DFT results

r2SCAN predicts that cobalt nickel phosphide (CoNiP) [#129] has a mean Bader basin volume (Co) of 10.1 Å³, a mean Bader basin volume (Ni) of 9.2 Å³ and a mean Bader basin volume (P) of 12.8 Å³. r2SCAN gives Ba8InAl2 intermetallic [#71] a log moment slope with log volume of 4.59 and a hydrostatic bulk modulus of 14.5 GPa.